DFT results

Within r2SCAN, beryllium interstitial at the Sb-core 30-degree Shockley partial in GaSb (gallium antimonide) (F-43m) (Burgers vector 1/6⟨112⟩, line along ⟨110⟩, glide plane (111), core structure: glide set, with its core atoms paired along the line, one defect per 17.3 Å of line) is found to have a distance between Be and its closest neighboring atom at the core, charge 0 of 2.36 Å, a Löwdin charge on Be at the dislocation core in charge state 0 of 1.29 e, a distance of the lowest-energy site from the dislocation core centre, charge state 0 of 1.5 Å and a Voronoi excess volume, before segregation, of its most favourable core site at charge 0 of 3.4 %.